With PET-OMAD-S (machine-learned potential), we obtain for orthorhombic Mg₂ZnO₃ in Cmc2₁ a ΔE_mix vs. P63mc ZnO and P63mc MgO of -5.541 meV per atom.